Computed values

[DFT (PBEsol)] TaMo2RuGe8 in Pm: DOS near EF (about ±0.4 eV) = 0.278 states/eV per atom
[HSE12] TaW3Mo2N6 in P3m1: DOS near EF (about ±0.4 eV) = 0.492 states/eV per atom
[DFT-LDA] CaPd2Sb in Pnma, Ta substitutional on Ca, sublattice concentration 1/8: DOS near EF (about ±0.4 eV) = 0.364 states/eV per atom
[r²SCAN-L] AgTeF6 in Fm-3m, neutral Ag vacancy, 32 atoms per supercell: DOS near EF (about ±0.4 eV) = 0.197 states/eV per atom
[HSE12s] Fe3C-type Pt3Si: DOS near EF (about ±0.4 eV) = 0.219 states/eV per atom
[TM] In3Al3N2As4 in P3m1, Ge substituting for As (site 3 of 4), 1 in 12: DOS near EF (about ±0.4 eV) = 0.126 states/eV per atom
[HISS] Ca4RhAu3 in R-3m, neutral Au vacancy (8-fold site), 32-atom cell: DOS near EF (about ±0.4 eV) = 0.367 states/eV per atom
[BEEF-vdW] Cu2SiTe4 in P-42m, Ag substituting for Cu, 1 in 8: DOS near EF (about ±0.4 eV) = 0.671 states/eV per atom
[AM05] TiVGe in I4/mmm: DOS near EF (about ±0.4 eV) = 0.652 states/eV per atom
[DFT (PBEsol)] NbPt in P4/mmm, Zr substituting for Nb, 1 in 16: DOS near EF (about ±0.4 eV) = 0.626 states/eV per atom
[r²SCAN+rVV10] Fe6Ga4Si3Ge5 in Amm2: DOS near EF (about ±0.4 eV) = 0.389 states/eV per atom
[AM05] V3S4 in P63/m: DOS near EF (about ±0.4 eV) = 0.595 states/eV per atom